Computed values

* β-Al<sub>2</sub>O<sub>5</sub>Ti in Cmcm, +1.5% biaxial strain parallel to (100), zero out-of-plane strain: rigid-ion Morse (force field) (remark: doubtful: it relaxed to a cell whose proportions differ from the given one's by over 8%) strain energy E<sub>s</sub> 4.709 meV atom⁻¹, mean biaxial stress (tension positive) 4.668 GPa
* InS<sub>2</sub>Ta in P-6m2, uniaxial strain ∥ [0001]: +2.4%: PBEsol (remark: doubtful) strain energy E<sub>s</sub> 5.019 meV atom⁻¹
* HfSe<sub>2</sub> in R-3m, biaxial ε<sub>∥</sub> = -3%, (0001) plane: LDA strain energy E<sub>s</sub> 16.64 meV atom⁻¹, mean biaxial stress (tension positive) -4.036 GPa
* CsO<sub>2</sub>Tl in R-3m, -2.25% biaxial strain parallel to (0001), zero out-of-plane strain: PBEsol strain energy E<sub>s</sub> 12.90 meV atom⁻¹, mean biaxial stress (tension positive) -5.070 GPa
* GeInTe<sub>2</sub> in R-3m, biaxial ε<sub>∥</sub> = +3%, (0001) plane: PET-OMAD-S (machine-learned potential) strain energy E<sub>s</sub> 9.343 meV atom⁻¹, mean biaxial stress (tension positive) 1.794 GPa
* Cd<sub>4</sub>HgSeTe<sub>4</sub> in I-4, uniaxial ε_[110] = +2.4%, ε<sub>⊥</sub> = 0: PET-MAD-S 1.6 (machine-learned potential) strain energy E<sub>s</sub> 3.589 meV atom⁻¹, uniaxial tensile stress (negative in compression) 1.355 GPa
* CdLiNaO<sub>2</sub> in C2/m, biaxial ε<sub>∥</sub> = +1.5%, (001) plane: r2SCAN strain energy E<sub>s</sub> 2.274 meV atom⁻¹, mean biaxial stress (tension positive) 1.869 GPa
* hexagonal diamond Si, biaxial ε<sub>∥</sub> = -1%, (11-20) plane: SCC-DFTB (tight binding) strain energy E<sub>s</sub> 2.729 meV atom⁻¹, mean biaxial stress (tension positive) -2.168 GPa
* 8H-CSi in P6<sub>3</sub>mc, uniaxial strain ∥ [1-100]: +3%: r2SCAN strain energy E<sub>s</sub> 13.90 meV atom⁻¹, uniaxial tensile stress (negative in compression) 14.22 GPa
* alpha-B in R-3m, -1.2% biaxial strain in the (0001) plane: PBEsol strain energy E<sub>s</sub> 3.834 meV atom⁻¹, mean biaxial stress (tension positive) -7.349 GPa
* Be<sub>4</sub>SeTe<sub>3</sub> in Amm2, biaxial ε<sub>∥</sub> = +2%, (010) plane: GFN1-xTB (tight binding) strain energy E<sub>s</sub> 8.347 meV atom⁻¹, mean biaxial stress (tension positive) 3.042 GPa
* zinc-blende HgTe, biaxial ε<sub>∥</sub> = -4.5%, (001) plane: BEEF-vdW strain energy E<sub>s</sub> 15.44 meV atom⁻¹, mean biaxial stress (tension positive) -1.499 GPa